Simulation summary

compound, case, method, remark, result
bare Pt(111) slab, "reaction [C2H4O]H* + MoO2Cl2 → [C2H4O]MoO2Cl* + HCl at a full inhibitor layer of ethanol (bound by EtOH → C2H5O* + ½ H2; 4.2 per nm²), 1.67 nm² surface unit cell", rev-vdW-DF2//r²SCAN+rVV10, not checked against measurements; an unconfirmed saddle; the reference layer relaxed to a lower form, transition-state energy relative to the separated reactants 0.04 eV; barrier height measured from the adsorbed state 0.40 eV
dissociative attachment process e + SbH2(NH2) → H⁻ + SbH(NH2) in the gas phase, -, PBE0-D3(BJ)//ωB97X-D3(BJ), not checked against measurements, thermochemical reaction threshold ΔE(0 K) 2.01 eV
bare W(110) slab, "reaction HfCp(NMe2)3 → C11H22HfN3* + H* (by C-H scission; HfCp(NMe2)3 = (cyclopentadienyl)tris(dimethylamido)hafnium) at a full inhibitor layer of trimethylamine (bound by NMe3 → C3H8N* + ½ H2; 3.4 per nm²), 1.48 nm² surface unit cell", r²SCAN+rVV10, "the inhibitors move aside, over an unknown barrier", q_Bader of the reacting C atom at the transition state 0.24 e; q_Bader of the reacting H atom at the transition state -0.25 e
substitutional Pb_Hf defect at the (010) 180° domain wall of Pca2_1 Hf0.5Zr0.5O2, "cations ordered in alternating (001) layers, Pbca-type wall reversing the tetragonal pattern but keeping polar-layer registry, q = 0 defect on the (0, 0, 0) site of the paraelectric parent cell, one per 53 Å² of wall", r²SCAN on r²SCAN+rVV10 geometries, not checked against measurements, "trapping energy of the defect at the domain wall, positive if attractive 0.016 eV; magnitude of the defect energy difference between the two domains 0.001 eV"